DFT results

r2SCAN on r2SCAN+rVV10 geometries run on slab model of the monoclinic HfO2 (001) surface (P21/c, free-standing, 6 cation layers), 1 H2O adsorbed on each surface per 26 Å² cell (remark: not checked against measurements) finished: energy measured from the monoclinic (P21/c) bulk and a reservoir of free H2O at 0 K = 130.6 meV per cation
r2SCAN on HSE06 geometries run on α-quartz silicon(IV) oxide (P3221), C_O-C_O complex, charge -1, spin 1/2, about C1 symmetry, nucleus: C with 1 C at 1.48 Å and 2 Si at 1.80 to 1.82 Å, part of the defect, 1.48 Å from the atom with the most spin (remark: in a test radical the isotropic part was over 25% off the all-electron value) finished: ¹³C Fermi contact term a = 45.2 MHz, anisotropic ¹³C HFC A_aniso (A∥ = A_iso + 2A_aniso) = 34.0 MHz
ωB97M-V//ωB97X-D3(BJ) run on the gas-phase ion-pair formation e⁻ + SnCl2(OMe) → SnCl2⁻ + OCH3⁺ (rearranged) + e⁻ (remark: not checked against measurements) finished: thermochemical onset at 0 K = 6.84 eV
RPBE//rev-vdW-DF2 run on Ir(acac)(CO)2 adsorbed on Ir(111) precovered with 3.7 NH per nm², 1.61 nm² cell, acac: acetylacetonate (remark: the same calculation in rev-vdW-DF2 missed its lab check on clean surfaces; the layer rearranges into a higher form than its reference, and a lower one may exist; the search may have missed a lower arrangement of the layer) finished: surface binding energy of the adsorbate, E_b (negative if bound) = -0.32 eV, shift in adsorption energy vs. the clean surface (positive if weaker) = 0.64 eV
r2SCAN-D4/SMD//B3LYP-D4 run on the aqueous cleavage of the Si-O bond of Si(CH3)3-OH (a cluster model of a low-k organosilicate) by F⁻, 3 further explicit waters, etchant at 1 mol/L, associative path (remark: this method missed its lab check) finished: ΔG of the reactant complex vs. separated reactants (25 °C) = 21.6 kJ/mol, activation free energy from the separated reactants to the first transition state (Si–F bond formation) at 25 °C = 87.1 kJ/mol, free energy ΔG of the reaction intermediate referenced to infinitely separated reactants (adduct, 25 °C) = 70.1 kJ/mol, G(TS2) − G(separated reactants) for the Si–O bond-breaking step at 25 °C = 89.2 kJ/mol, product-complex free energy at 25 °C, referenced to the free reactants = 65.6 kJ/mol
LC-ωPBE-D3(BJ)/SMD//B3LYP-D4 run on H3PO4-mediated Si–O bond hydrolysis in Si(OSiH3)2(OH)–OSiH3 (SiO2 cluster model) in water, 3 additional explicit water molecules, 1 M etchant, associative pathway, not the lowest path found (remark: this method missed its lab check) finished: free energy of activation ΔG_act (25 °C, max. rise from reactants or any prior minimum) = 93.1 kJ/mol
ωB97M-V//ωB97X-D3(BJ) run on the gas-phase dissociation BMe2(OtBu) → BMe(OtBu) + CH3 (remark: not checked against measurements) finished: BDE(0 K) = 4.32 eV
scalar-relativistic MP2 run on single gas-phase pair of neutral Mo and La atoms, collision: head-on, energy: CM frame, electronic state: lowest found (remark: not checked against measurements) finished: distance of closest approach at 30 eV = 1.449 Å, distance of closest approach at 100 eV = 1.208 Å, distance of closest approach at 1000 eV = 0.712 Å, distance of closest approach at 3000 eV = 0.514 Å
binary-encounter-Bethe (BEB) theory on Hartree-Fock orbitals with an ωB97M-V threshold run on gaseous TeH(SiH3), name: hydrido(silyl)tellurium (remark: not checked against measurements) finished: σ_ion (total, electron impact, 10 eV) = 0.416 Å², σ_ion (total, electron impact, 12 eV) = 1.23 Å², σ_ion (total, electron impact, 15 eV) = 2.89 Å², σ_ion (total, electron impact, 20 eV) = 5.51 Å², σ_ion (total, electron impact, 30 eV) = 8.58 Å², σ_ion (total, electron impact, 50 eV) = 10.2 Å²
PBE0-D3(BJ)//ωB97X-D3(BJ) run on the gas-phase ion-pair formation e⁻ + HNiPr2 → NHiPr⁺ (rearranged) + iPr⁻ + e⁻, parent molecule: diisopropylamine (remark: not checked against measurements) finished: thermochemical onset at 0 K = 8.48 eV
HSE06 (relaxed in HSE06) run on amorphous indium zinc oxide (2:1 In:Zn) with one O replaced by N, at an O site with original bond lengths of 2.11, 2.14 and 2.16 Å (In–O) and 2.39 Å (Zn–O) (remark: a learned potential made the glass; not checked against measurements, and a related check on crystals missed; the RPA puts such levels lower in energy; one site in one model) finished: charge-state transition level (+/-) under the CBM = 0.07 eV
transition-state theory on rev-vdW-DF2//r2SCAN+rVV10 run on bare W(110), MoO2Cl2 adsorbed on a full inhibitor layer of acetic acid (bound by AcOH → C2H3O2* + ½ H2; 7.4 per nm²), 1.48 nm² cell, gas at 10 Pa (remark: not checked against measurements; the adsorbed precursor is ionized, so this holds only at about one per cell; with estimated vibrations) finished: log10 θ_eq of the intact molecule at 400 °C, neglecting reactions = -7.9